{"formula": "dysprosium triiodide (DyI3)", "sg": "No. 63", "xc": "HSE06", "remark": "4f levels left out", "theoretical band gap [eV]": 2.51}